RPBE gives MgHf₃N₄ (magnesium hafnium nitride) (space group I4/mmm, No. 139) an adsorption energy of atomic hydrogen at the GGA-RPBE level of -0.50 eV. RPBE gives the (011) face of RhPtSi₂ (rhodium platinum silicide) (space group P2₁/m, No. 11) (slab: large) an adsorption energy of atomic hydrogen at the GGA-RPBE level of -0.61 eV, an adsorption energy of atomic sulfur at the GGA-RPBE level of -0.67 eV and a ΔE_H* − ΔE_S* (RPBE) of 0.07 eV. RPBE gives the (101̄3) SiAs₄Te₇ surface (space group P3̄m1, No. 164) an adsorption energy of atomic hydrogen at the GGA-RPBE level of -0.30 eV. RPBE gives the (110) intermetallic Pd₂MnSn surface (space group Fm3̄m, No. 225) an adsorption energy of atomic hydrogen at the GGA-RPBE level of -0.18 eV. RPBE predicts that the (111) intermetallic LaPd₆Sn surface (space group Fm3̄m, No. 225) has an adsorption energy of atomic hydrogen at the GGA-RPBE level of -0.50 eV, an adsorption energy of OH calculated with the RPBE functional of -0.56 eV and a RPBE-calculated ΔE_ads(H) − ΔE_ads(OH) of 0.06 eV. RPBE gives the (111) ScGe₂VSe₆ surface (space group Fdd2, No. 43) (remark: relaxed again to an a axis 11% longer than its try's) an adsorption energy of atomic hydrogen at the GGA-RPBE level of 0.03 eV, an adsorption energy of OH calculated with the RPBE functional of -0.05 eV and a RPBE-calculated ΔE_ads(H) − ΔE_ads(OH) of 0.08 eV. RPBE gives the (101) face of CoIrGe₂ (cobalt iridium germanide) (space group Pmn2₁, No. 31) (remark: relaxed again to an a axis 7% longer than its try's) an adsorption energy of atomic hydrogen at the GGA-RPBE level of -0.46 eV, an adsorption energy of atomic sulfur at the GGA-RPBE level of -1.20 eV and a ΔE_H* − ΔE_S* (RPBE) of 0.74 eV. RPBE gives the (001) face of PaOs₂Si₂ (protactinium osmium silicide) (space group I4/mmm, No. 139) an adsorption energy of atomic hydrogen at the GGA-RPBE level of -0.32 eV. RPBE gives the (0001) intermetallic CoRu₃ surface (space group P6₃/mmc, No. 194) an adsorption energy of atomic hydrogen at the GGA-RPBE level of -0.54 eV, an adsorption energy of OH calculated with the RPBE functional of -0.12 eV and a RPBE-calculated ΔE_ads(H) − ΔE_ads(OH) of -0.42 eV. RPBE predicts that the (001) intermetallic Mg₅Pt₆Tl surface (space group P4/nmm, No. 129) (remark: relaxed again to a volume 9% larger than its try's) has an adsorption energy of atomic hydrogen at the GGA-RPBE level of -0.15 eV. RPBE predicts that the (001) intermetallic TaRu₂ surface (space group I4/mmm, No. 139) (slab: large) has an adsorption energy of atomic hydrogen at the GGA-RPBE level of -0.37 eV. RPBE predicts that the (001) Nb₄MoGe₅Sb₅ surface (space group P4/nmm, No. 129) has an adsorption energy of atomic hydrogen at the GGA-RPBE level of 0.02 eV, an adsorption energy of CH₃ calculated with the RPBE functional of 0.92 eV and a RPBE-calculated ΔE_ads(H) − ΔE_ads(CH₃) of -0.90 eV.